First-principles data

Task: estimate the DFT (PBEsol) result for NbV2CN2 [Amm2].
Answer: bulk modulus 325 GPa